Computed values

Task: estimate the DFT (r2SCAN) result for TaGaAl2 (I4/mmm).
Answer: magnetization M 0.00 Bohr magnetons per atom